Crystal & Symmetry & System & Method & Result \\
\hline
Rh2PdSi2 & P4/mbm & (101) surface, 10.3 Å film & r2SCAN+D3(BJ)-ATM & DOS near EF (about ±0.2 eV) 0.428 states/eV per atom \\
Zr2RuPt3Si4 & #115 & tantalum on the zirconium site, 1 in 8 & r²SCAN & energy of substitution 1.99 eV \\